Formula  Space group  System  Method  Remark  Work function [eV]
HfCuZn  P-6m2  (11-20) surface, 12.8 Å film  GGA-PBEsol  -  4.59
ScAg8  I4/mmm  (110) surface, 18.3 Å film  r²SCAN+SOC  -  4.16
(10-11)-oriented C8 La1 surface  P6/mmm  thickness t = 12.7 Å  GGA-PBEsol  -  2.06
(11-20)-oriented Fe1 Ir2 Pd1 surface  R3m  thickness t = 5.4 Å  HISS  doubtful  4.83
(001)-oriented Ge1 Nb1 Ta1 surface  Pnma  thickness t = 8.4 Å  r²SCAN  -  4.33
(10-10)-oriented Ag1 Bi2 Pt1 surface  P-3m1  thickness t = 3.8 Å  optB88-vdW  doubtful  4.45
Se5 V1  Cmcm  two-dimensional structure, 2L  r²SCAN+rVV10  -  4.62
(110)-oriented ordered Sr2.5Ca0.5Zn2 surface  P4/mmm  thickness t = 10.9 Å  DFT-LDA  -  1.64
(100)-oriented Co1 Ni2 W1 surface  I4/mmm  thickness t = 5.2 Å  HSE  doubtful: the cells may be in different spin or electronic states, so their differences needn't come from the stated change  4.66
Rh1 Ru1 Ti1 Zn1  -  (110) surface slab, thickness: approx. 9 Å  GGA-PBEsol  -  4.71
TaCu5  P4/mmm  (101) surface, 10.5 Å film  GGA-PBEsol  -  4.59
(100)-oriented Bi4 Se1 Y5 surface  I4/m  thickness t = 4.8 Å  HSE  -  3.56
Gd1 I1 S1  -  Cl(S) defect in a sheet, site fraction 1/12  r²SCAN  doubtful  3.91
TaPt2S2Se4  Cm  sheet, 2 layers  HISS  doubtful  4.87
YSi2  -  (10-11) film, about 8 Å thick, with Sn for the outermost Si  rev-vdW-DF2  -  4.19
Se8 Sn3 Te1  -  I(Se) defect (next to 3 Sn) in a sheet, site fraction 1/24  DFT-LDA  -  5.17
(110)-oriented Os1 Sb1 Te1 surface  P21/c  thickness t = 8.9 Å  HSE  -  4.74
(110)-oriented As1 Ni1 O4 surface  I41md  thickness t = 13.2 Å  GGA-PBEsol  -  7.04
Nb2NiGe2  C2/m  (100) surface, 4.3 Å film  HSE  -  4.26
(110)-oriented Co3 Hf2 Zr1 surface  P4/mmm  thickness t = 6.6 Å  r²SCAN  doubtful  4.07
(110)-oriented Hf1 La1 Rh2 surface  P4/mmm  thickness t = 9.2 Å  GGA-PBEsol  -  3.26
CuTiGe  I4/mmm  (100) surface, 10.8 Å film  r²SCAN+SOC  -  4.44
(010)-oriented Al2 Pt3 Zn1 Zr3 surface  Amm2  thickness t = 18.3 Å  GGA-PBEsol  -  4.05
Fe3Co2Ni  P4mm  (110) surface, 6.9 Å film  r²SCAN  -  4.54